Simulation summary

beta-chromic arsenate was studied in r2SCAN meta-GGA, where its length of lattice vector a equals 8.987 angstrom, its b-axis length equals 6.264 angstrom and its lattice parameter c equals 4.777 angstrom.

Within PET-OMat-S (machine-learned potential), the (11-20) La$_2$AsBi surface (space group R-3m, No. 166) (8.9 Å film) is found to have a surface energy of 0.85 J m-2.

Within TASK, a sheet of W2SeTe3 (space group P21/m) (2 layers) is found to have a conduction band minimum below the vacuum level of 3.17 eV.

Within HISS, Na$_{10}$AsPO$_8$Te$_2$ (space group P-4m2, No. 115) (remark: doubtful: it includes the strain energy of another functional's geometry) is found to have an enthalpy of mixing ΔH$_{mix}$ from the P4/nmm end members Na$_5$PO$_4$Te and Na$_5$AsO$_4$Te of 0.693 meV per atom.

An ultrathin sheet of PdSnSe$_3$ (space group P2$_1$/m, No. 11) (1 layer) was studied in HSE06+D3(BJ) (remark: doubtful: the k-mesh, or the interpolation on it, may be too coarse), where its average DOS within approximately ±0.2 eV of the Fermi level equals 0.259 states/eV per atom.

Within HSE06 hybrid DFT, Sc$_2$FeIn (space group P4/mmm, No. 123) is found to have an average DOS within approximately ±0.2 eV of the Fermi level of 0.243 states/eV per atom and a mean Fermi velocity ⟨v$_F$⟩ of 7.621 10⁵ m/s.

Within DFT-LDA, the (010) MgZn$_2$Te$_3$ surface (space group Cc, No. 9) (19.8 Å film) (remark: doubtful: it includes the strain energy of another functional's geometry) is found to have a surface energy of 0.41 J m-2.

the (10-10) LaPd$_2$Ga surface (space group R-3m, No. 166) (7.6 Å film) was studied in SevenNet-l3i5 (machine-learned potential), where its surface energy equals 0.89 J m-2.

A neutral Ti vacancy (next to 8 Ti) in Ti4Co3 (space group R-3) (28-atom cell, Ti-rich) was studied in DFT (PBEsol), where its E$_{form}$ equals 0.22 eV.

The (100) surface of YCoRuGe2 (space group I-4m2) (6.1 Å film) was studied in r2SCAN meta-GGA, where its average DOS within approximately ±0.2 eV of the Fermi level equals 0.802 states/eV per atom.

Within MACE-MPA-0 (machine-learned potential), Mg$_7$Pd$_2$Ag (space group P3m1, No. 156) is found to have a lowest optical phonon frequency at Γ (imaginary shown as negative) of 52.58 cm⁻¹.

Within HSE06 hybrid DFT, the (110) TiNb$_2$CN$_2$ surface (space group I4/mmm, No. 139) (6.5 Å film) is found to have a calculated electronic band gap of 0.00 eV.

Au substituting for Fe (site 2 of 2) in FeSi2 (space group Cmce) (1 in 8) was studied in r2SCAN meta-GGA, where its substitution energy E$_{sub}$ equals 2.87 eV.

Within r2SCAN+SOC, K substituting for Rb in RbMg4Bi3 (space group P4/mmm) (1 in 4) is found to have a calculated widest gap in the density of states around E$_F$ of 0.376 eV and a calculated highest occupied to lowest unoccupied eigenvalue gap of 0.376 eV.

Within r2SCAN+SOC, Cd4SnS4Se (space group R3m) is found to have an average DOS within approximately ±0.4 eV of the Fermi level of 0.073 states/eV per atom.

The (001) surface of PtNiZn3 (space group C2/c) (4.3 Å film) was studied in DFT (PBEsol) (remark: doubtful), where its average DOS within approximately ±0.2 eV of the Fermi level equals 0.494 states/eV per atom.